Simulation summary

| Compound | Symmetry | Method | Formation energy per atom [eV per atom] | experimental value |
|---|---|---|---|---|
| I6 Li1 Rb2 V1 | C2/m | r2SCAN+U+rVV10 | -1.17 | - |
| Au1 Ca1 La2 | P4mm | r2SCAN | -0.41 | - |
| ErCo2Ge2 | I4/mmm | r2SCAN | -0.55 | - |
| Bi1 Rh2 Sn1 | Pmc2_1 | r2SCAN | -0.35 | - |
| Ca8 Rh2 Zn1 | Cm | r2SCAN | -0.21 | - |
| trititanium pentaoxide | Cmc2_1 | r2SCAN+U | -3.22 | Ti3O5 (A (low-temperature solid), C2/m): formation enthalpy = -2459.2 kJ/mol (298 K) |
| TlPb5Cl11 | C2/m | r2SCAN+rVV10 | -1.34 | - |
| Ba1 La1 Li1 S3 | Pnma | r2SCAN | -2.28 | - |
| O1 Pd1 Sc2 Zr1 | P4/mmm | r2SCAN | -1.54 | - |
| C2 Na1 O6 Rb2 | R-3m | r2SCAN | -1.73 | - |
| Cu2 S4 Ti1 Zn1 | I-42m | r2SCAN | -0.90 | - |
| Cu3 O18 Se6 Tl2 | P-1 | r2SCAN | -0.81 | - |
| Bi1 Cl6 Co1 Rb1 | C2 | r2SCAN+U+rVV10 | -1.36 | - |
| Y2MnRh4As3 | P-4m2 | r2SCAN | -0.95 | - |
| TlAgFeBr4 | I-4 | r2SCAN+U+rVV10 | -0.65 | - |
| F6 Hg1 Pd1 Rb2 | Fm-3m | r2SCAN | -2.14 | - |